Calculated properties

HSE06 gives Ca4Ga4Al2O12(O2) [Cm] a calculated band gap of 4.68 eV.

r2SCAN gives orthorhombic CsLaZnTe3 [Cmcm, no. 63] a mass per unit volume of 5.01 g/cm³, an energy above the convex hull of competing phases of -5 meV per atom and a cohesive energy per atom of 3.52 eV/atom. Experiment gives it a density of 5.248 g/cm³ (orthorhombic, 153 K, calculated from X-ray cell).

r2SCAN predicts that triclinic Li3Ca8Co5Si8O32 [P-1, no. 2] has a formation enthalpy of -2.75 eV/atom.

r2SCAN+rVV10 predicts that tetragonal TlGa3As4 [I-42m, no. 121] has a bulk modulus B0 of 67 GPa.